Mn occupying Si sites at the (131) twin plane in C54 TiSi₂, solute coverage 2.74 nm⁻², axes a < b < c by LDA + Landauer transport (remark: the same calculation in r2SCAN missed its lab check on pure metals' clean boundaries; what a magnetic solute adds depends strongly on the functional; may not be converged) => spin-up areal resistance 4.35 fΩ m², spin-down resistance-area product 3.95 fΩ m²